DFT results

* LuTiTaO6 (P21/c): DFT (r2SCAN) V/N 11 A^3/atom
* K4MnBr6 (R-3c): DFT (r2SCAN) V/N 33 A^3/atom
* CdGa2Se3 (C2/m): DFT (r2SCAN) V/N 27 A^3/atom
* Sc2S (No. 164): DFT (r2SCAN) V/N 21 A^3/atom
* Bi4MgTe7 (P-3m1): HSEsol V/N 32 A^3/atom
* Mo12NiSi3 (No. 47): r2SCAN+rVV10 V/N 14 A^3/atom
* Sc2CoGeSi (No. 12): DFT (r2SCAN) V/N 16 A^3/atom
* ZrGe2O6 (No. 136): DFT (r2SCAN) V/N 10 A^3/atom
* SrO3 (No. 41): DFT (r2SCAN) V/N 14 A^3/atom
* Nb3MoSe2S6 (No. 44): rev-vdW-DF2 V/N 19 A^3/atom
* RbCaIBr2 (No. 99): r2SCAN+rVV10 V/N 39 A^3/atom
* Zr2NiGa3 (Cm): DFT (r2SCAN) V/N 17 A^3/atom